Calculated properties

Task: estimate the r2SCAN result for tetragonal KAgCl2 (space group P4/mmm) (temperature: 300, carriers: holes, doping: 19).
Answer: AMSET hole mobility along the second-best axis at 300 K 13 cm2/V·s, Fröhlich scattering fraction for holes in the impurity-free crystal at 300 K 94 %, hole mobility at p = 10¹⁹ cm⁻³ and 300 K (AMSET) 17 cm2/V·s, AMSET electrical conductivity at 300 K for a hole concentration of 10¹⁹ cm⁻³ 27 S/cm, peak p-type ZT at 300 K with an assumed lattice thermal conductivity 0.25 and DP constant for holes 5.0 eV

Q: What does r2SCAN+rVV10 give for hexagonal TlMgCl3 (space group P63/mmc)?
A: The wavenumber of the lowest optical phonon at the Γ point is -37 cm^-1 and the highest Γ-point phonon frequency including LO–TO splitting is 369 cm^-1.

Q: What does r2SCAN give for rhombohedral NaIO3 (space group R3c)?
A: The calculated density is 4.21 g/cm³, the energy relative to competing phases is 32 meV atom⁻¹ and the cohesive energy is 3.10 eV per atom.
Measurements on NaIO3 (Pnma) find a density of 4.3 g/cm³.

Q: What does r2SCAN+rVV10 give for tetragonal Rb2SeI2Cl4 (space group I4/m)?
A: The electron effective mass for density of states calculations is 1.08 m_0, the lightest principal electron mass is 0.18 m_0, the electron effective mass in the heaviest direction is 0.71 m_0, the splitting between the lowest and next conduction bands at the conduction band minimum is 1.39 eV, the hole density-of-states effective mass is 3.02 m_0 and the lowest hole effective mass in any crystal direction is 1.08 m_0.

Q: What does r2SCAN give for hexagonal Mg3PdZn3Al2 (space group P-62m)?
A: The hyperbolic window width ΔE is 0.00 eV, the C* is 2, the color coordinate L* is 89, the a* (redness/greenness) is 1, the CIELAB b* is 1 and the lowest plasma energy Ep over electric-field directions is 5.47 eV.

Q: What does a learned potential, harmonic, on a structure that the potential relaxed and DFT didn't give for orthorhombic Sc3RuC4 (space group Immm) (element: Ru)?
A: The lowest Γ-point optical phonon frequency from a machine-learned potential (negative if imaginary) is 201 cm^-1, the highest zone-centre mode wavenumber from an ML force field neglecting LO/TO splitting is 1113 cm^-1, the lowest cell-doubling zone-boundary phonon frequency (MLIP, imaginary modes shown as negative) is 18 cm^-1, the imaginary soft-mode frequency from an ML potential (most negative value, 0 if none) is 0 cm^-1, the maximum phonon frequency (machine-learning potential) is 1113 cm^-1 and the MLIP-predicted mean phonon wavenumber is 418 cm^-1.

Q: What does PBEsol give for tetragonal CoCuBe2 (space group I4/mmm)?
A: The heat of formation is -0.2 eV per atom.

Q: What does r2SCAN give for trigonal Pt2InSb (space group P-3m1)?
A: The V/N is 20 Å³/atom.

Task: estimate the r2SCAN+rVV10 result for monoclinic Rb2Cd3SnAs4 (space group Cm) (remark: only rough, in a semimetal).
Answer: plasma frequency anisotropy ωp,mid/ωp,max along the principal axes 0.86

Task: estimate the r2SCAN+rVV10 result for hexagonal BaTiS3 (space group P63/mmc).
Answer: asymmetry parameter of the electric field gradient at the titanium site 0.00 and nuclear quadrupole coupling constant (NQCC) of titanium-49 13.61 MHz

Task: estimate the r2SCAN+rVV10 result for KRu2As2 (space group I4/mmm).
Answer: V/N 21 Å³/atom

Q: What does r2SCAN give for tetragonal LaThP2 (space group P4/mmm)?
A: The electrical resistivity at 300 K is 16 μΩ·cm.

Q: What does r2SCAN+rVV10 give for monoclinic ScTeCl (space group C2/m)?
A: The wavenumber of the softest optical phonon is 63 cm^-1 and the highest Γ-point phonon frequency including LO–TO splitting is 305 cm^-1.

Task: estimate the r2SCAN+rVV10 result for rhombohedral NaNbO3 (space group R-3c).
Answer: calculated density 4.64 g/cm³ and cohesive energy 6.06 eV per atom
In experiments on NaNbO3 (Pbcm), the density is 4.57 g/cm³ (theoretical (X-ray) density).

Task: estimate the r2SCAN result for Sr2LaTaO6 (space group P21/c).
Answer: net magnetization 0.0 μB/atom

Task: estimate the r2SCAN result for cubic YPd2Ga (space group Fm-3m).
Answer: heat of formation -0.8 eV per atom